Computed values

Hf3GeO8 (P-43m)
functional: GGA-PBE
mean atomic volume: 11 A^3/atom

chalcopyrite CuFeS2
functional: r2SCAN+rVV10
D_calc: 4.29 g/cm^3
cohesive energy per atom: 4.33 eV/atom
measured: density 4.2 g/cm³ (tetragonal, 298 K)

Hf8Rh5B6 (Pm-3m), (100) surface
functional: r²SCAN
specific surface energy: 1.6 J m-2

SrPb3Mn4O4(BO3)4 (Pm, no. 6)
functional: r2SCAN+U
modulus of elasticity in shear: 43 GPa
elastic modulus: 111 GPa

La4Co2Fe2O11 (Pm, no. 6)
functional: r²SCAN
highest magnetic moment on any atom: 3.76 μB
net magnetization: 0.00 T
E(lowest non-FM order) − E(FM): -138 meV per magnetic atom

ScIrSi (P2_13, no. 198)
functional: GGA-PBE
mean atomic volume: 18 A^3/atom

MnAg4O2 (R-3m, no. 166)
functional: r²SCAN
highest magnetic moment on any atom: 2.92 μB
net magnetization: 0.00 T
abs(P(EF)): 0.0 %
E(lowest non-FM order) − E(FM): -52 meV per magnetic atom

LuTiF6 (Fm-3m, no. 225)
functional: r²SCAN
highest magnetic moment on any atom: 0.71 μB
net magnetization: 0.00 T
E(lowest non-FM order) − E(FM): -1 meV per magnetic atom

MgPdTe (F-43m, no. 216)
functional: GGA-PBE
magnetic moment: 0.0 μB/atom

Li3Fe(PO4)2 (C2/m)
functional: r2SCAN+U
D_calc: 3.28 g/cm^3
E_hull (compound itself excluded from the hull): 14 meV per atom

ordered Zr0.2Ti0.8N (C2/m, no. 12)
functional: GGA-PBE
magnetic moment: 0.0 μB/atom

ZrCoSi2 (Cmcm, no. 63)
functional: GGA-PBE
magnetic moment: 0.0 μB/atom

Pt5TlAs (P4/mmm, no. 123)
functional: r²SCAN
mean atomic volume: 17 A^3/atom

YBeScO4 (Pnma, no. 62)
functional: HSE
calculated direct band gap: 6.14 eV

CrNi6Si (P4/mmm), no spin
functional: r²SCAN
incompressibility: 245 GPa

Fr2NbOF5 (I4mm, no. 107)
functional: r2SCAN+rVV10
D_calc: 5.48 g/cm^3
E_hull (compound itself excluded from the hull): -32 meV per atom

BiBr3 (C2/m, no. 12)
functional: GGA-PBE
D_calc: 4.27 g/cm^3
E_hull (compound itself excluded from the hull): -291 meV per atom
cohesive energy per atom: 2.44 eV/atom
measured: BiBr3 (P21/c): density 5.6 g/cm³ (printed as specific gravity), cohesive energy 1.96 eV per atom (heats of formation)

KNiSnO4 (C2, no. 5)
functional: r2SCAN+U
magnetic moment: 0.0 μB/atom

PbPdF4 (I4/mcm)
functional: r²SCAN
mean atomic volume: 16 A^3/atom

LiCu2IO6 (C2/m)
functional: r²SCAN
D_calc: 4.59 g/cm^3
cohesive energy per atom: 3.49 eV/atom

SrCO3 (R3m, no. 160)
functional: an optimally tuned hybrid (PBE-based, with a spin-orbit correction)
calculated Eg^dir − Eg (optimally tuned hybrid): 0.21 eV

ThRh2B2 (Fddd, no. 70)
functional: r²SCAN
incompressibility: 198 GPa

TbBS3 (Pna2_1, no. 33)
functional: GGA-PBE
D_calc: 4.53 g/cm^3
E_hull (compound itself excluded from the hull): 38 meV per atom

K2NiFeCl6 (P21/c)
functional: r2SCAN+U+rVV10
magnetic moment: 0.0 μB/atom

Ra2AgReO6 (Fm-3m, no. 225)
functional: r²SCAN
mean atomic volume: 16 A^3/atom

CuScTe2 (P3m1, no. 156)
functional: r2SCAN+rVV10
ΔHf: -0.9 eV/atom

Li2ScTa2N5 (C2/m, no. 12), start: r²SCAN
functional: G0W0@r2SCAN
lowest direct r2SCAN+G0W0 bandgap: 1.36 eV
G₀W₀/r²SCAN gap difference Eg(direct) − Eg(fundamental): 0.16 eV

NaGeCl3 (P6_3, no. 173)
functional: HSEsol
calculated Eg: 4.4 eV

Na3V3O8 (P-3m1)
functional: r2SCAN+U
D_calc: 3.29 g/cm^3

Rb3TaMn2As4 (Cm, no. 8)
functional: r2SCAN+rVV10
E_hull (compound itself excluded from the hull): 93 meV per atom

SrCrMoO7 (C2/m, no. 12)
functional: r²SCAN
magnetic moment: 0.0 μB/atom

Pt2Al3 (P6_3/mmc, no. 194)
functional: r²SCAN
D_calc: 9.18 g/cm^3
E_hull (compound itself excluded from the hull): 178 meV per atom
cohesive energy per atom: 5.33 eV/atom
density of states at the Fermi level: 0.44 per eV per atom
measured: Pt2Al3 (phase not stated): density 9.862 g/cm³ (phase stable below 1794 K, X-ray)